First-principles data

[r²SCAN+rVV10] triclinic As7CoIn24Te24 (#1): computed energy band gap = 0.0 eV
[hybrid DFT (HSE06)] tetragonal ordered Ta0.5Nb0.5O2 (#80): computed energy band gap = 1.3 eV
[DD-RSH-CAM with spin-orbit coupling] monoclinic ordered Mg0.5Cd0.5Te0.75Se0.25 (#5): computed energy band gap = 2.6 eV
[DFT (r2SCAN)] Ca3MgO (Pm-3m): computed energy band gap = 0.0 eV